crystal	space group	system	method	remark	result
orthorhombic tin lead germanide SnPbGe₂	Pmc2₁, #26	-	MACE-MPA-0 (machine-learned potential)	without LO-TO splitting	highest Γ-point phonon frequency 180 1/cm
tetragonal intermetallic CaSc₂Pt₃	P4/mmm, #123	uniaxial strain ε = -1.5% along [001]	PBEsol	-	atomic volume 18.3 Å³/atom
hexagonal rubidium yttrium thallium selenide RbY₂TlSe₄	P-6m2, #187	-	rSCAN	-	E_f -1.82 eV/atom
Sr2Cu3O5	Cmmm	-0.8% uniaxial strain along [100]	PBEsol	-	density of states within about 0.2 eV of the Fermi energy 0.313 states/eV per atom; ΔE vs. the undeformed cell 0.531 meV per atom; σ_uniaxial (tensile > 0) -1.559 GPa
orthorhombic magnesium iridium oxide MgIr₂O₆	Cmmm, #65	-	N12	-	E_f -1.13 eV/atom
orthorhombic intermetallic MnCo₄Al₂Ga	Pmmm, #47	-	PET-OMat-S (machine-learned potential)	-	G_H 86.79 GPa; isotropic Young's modulus in the Voigt–Reuss–Hill (VRH) scheme 222.9 GPa; Poisson's ratio from the Hill-averaged bulk and shear moduli 0.284; longitudinal sound speed in the polycrystalline material 6.256 km/s; v_t (polycrystal) 3.436 km/s; elastic Debye temperature θ_D 502.3 K
tetragonal intermetallic Nb₃Co₄Al	P4/mmm, #123	-	PBEsol	-	E_f -0.28 eV/atom
triclinic C₁₈H₄Cl₄N₄S₄	P-1, #2	-	optB86b-vdW	-	calculated energy band gap 1.29 eV